Simulation summary

crystal, space group, method, average DOS within approximately ±0.4 eV of the Fermi level [states/eV per atom]
Pt3SSe3Te2, Cm, HSE06+D3(BJ), 0.173